{"compound": "W2NiCoP4", "space_group": "P-3m1", "method": "SevenNet-0 (machine-learned potential)", "remark": "without LO-TO splitting", "ω_max(Γ) [cm⁻¹]": 338}
{"compound": "Co2YAs2", "space_group": "I4/mmm", "method": "GGA-PBEsol", "remark": "without LO-TO splitting", "ω_max(Γ) [cm⁻¹]": 301}